Simulation summary

r²SCAN+rVV10 run on C6H6N2OS2 in P21 finished: shear modulus G = 4.8 GPa, Young's modulus = 13.0 GPa, Poisson coefficient = 0.34, volumetric mass density = 1.64 g/cm^3, modulus of hydrostatic compression = 13.1 GPa, A_U = 2.9